Simulation summary

At the r2SCAN+rVV10 level, PuIF [P4/nmm, No. 129] shows a Fermi-level DOS projected onto Pu 6d orbitals (per eV per Pu atom) of 0.057, a Fermi-level DOS projected onto Pu 5f orbitals (per eV per Pu atom) of 2.02, a Fermi-level DOS projected onto I 5p orbitals (per eV per I atom) of 0.022 and a Fermi-level DOS projected onto F 2p orbitals (per eV per F atom) of 0.010. According to r²SCAN, Mg4NiZn [I4/mcm] has a Fermi-level DOS projected onto Ni 3d orbitals (per eV per Ni atom) of 0.40 and a Fermi-level DOS projected onto Zn 3d orbitals (per eV per Zn atom) of 0.006. According to r2SCAN+rVV10, La3GaBr3 (lanthanum gallium bromide) [Pm-3m, No. 221] has a Fermi-level DOS projected onto La 5d orbitals (per eV per La atom) of 0.35, a Fermi-level DOS projected onto La 4f orbitals (per eV per La atom) of 0.098, a Fermi-level DOS projected onto Ga 4s orbitals (per eV per Ga atom) of 0.003, a Fermi-level DOS projected onto Ga 4p orbitals (per eV per Ga atom) of 0.18 and a Fermi-level DOS projected onto Br 4p orbitals (per eV per Br atom) of 0.006. At the r²SCAN level, MnPt3Al [C2/c] shows a Fermi-level DOS projected onto Mn 3d orbitals (per eV per Mn atom) of 0.22, a Fermi-level DOS projected onto Pt 5d orbitals (per eV per Pt atom) of 0.27 and a Fermi-level DOS projected onto Al 3p orbitals (per eV per Al atom) of 0.24. At the r2SCAN+U level, Ca2FePdO6 (calcium iron palladium oxide) [P21/c, No. 14] shows a Fermi-level DOS projected onto Ca 3d orbitals (per eV per Ca atom) of 0.049, a Fermi-level DOS projected onto Fe 3d orbitals (per eV per Fe atom) of 0.50, a Fermi-level DOS projected onto Pd 4d orbitals (per eV per Pd atom) of 0.85 and a Fermi-level DOS projected onto O 2p orbitals (per eV per O atom) of 0.60. At the r²SCAN level, La2MgZn4In3 [P-4m2] shows a Fermi-level DOS projected onto La 5d orbitals (per eV per La atom) of 0.79, a Fermi-level DOS projected onto La 4f orbitals (per eV per La atom) of 0.085, a Fermi-level DOS projected onto Zn 3d orbitals (per eV per Zn atom) of 0.008, a Fermi-level DOS projected onto In 5s orbitals (per eV per In atom) of 0.020 and a Fermi-level DOS projected onto In 5p orbitals (per eV per In atom) of 0.30. At the r²SCAN level, Sr2CaPd2 intermetallic [Immm, No. 71] shows a Fermi-level DOS projected onto Sr 4d orbitals (per eV per Sr atom) of 0.42, a Fermi-level DOS projected onto Ca 3d orbitals (per eV per Ca atom) of 0.28 and a Fermi-level DOS projected onto Pd 4d orbitals (per eV per Pd atom) of 0.13. At the r²SCAN level, CaLaRhCu [Amm2] shows a Fermi-level DOS projected onto Ca 3d orbitals (per eV per Ca atom) of 0.40, a Fermi-level DOS projected onto La 5d orbitals (per eV per La atom) of 0.79, a Fermi-level DOS projected onto La 4f orbitals (per eV per La atom) of 0.086, a Fermi-level DOS projected onto Rh 4d orbitals (per eV per Rh atom) of 0.28 and a Fermi-level DOS projected onto Cu 3d orbitals (per eV per Cu atom) of 0.055.